With HSE06, we obtain for Sr2ZnGeSi2 [P63/mmc] a calculated band gap of 0.00 eV.
With HSE06, we obtain for titanium telluride (Ti2Te3) [C2/m, #12] a calculated band gap of 0.00 eV.